DFT results

When a single Ag atom adsorbed on the Co(0001) surface at a biaxial tensile strain of 1.5% is calculated with RPBE, the shortest distance to an Co atom at the most stable adsorption site is 2.66 Å, the height above the topmost atom of the clean surface at the most stable adsorption site is 2.21 Å, the net Bader charge at the lowest-energy adsorption site is -0.03 e, the absolute value of the Hirshfeld-projected spin moment on the adatom, most stable site is 0.00 μ_B and the E(hcp) − E(fcc) is -0.007 eV.